{"compound": "layer of atomic O on the Si-terminated C49-TiSi2(021) surface", "system": "axes a < c < b, 4.9 O atoms/nm²", "method": "rev-vdW-DF2", "remark": "this method missed its lab check on pure metals; the real surface would probably be partly covered by its own adatoms", "mean adsorption energy per O atom (O taken from gaseous H2O minus H2, negative if exothermic) [eV]": -1.33}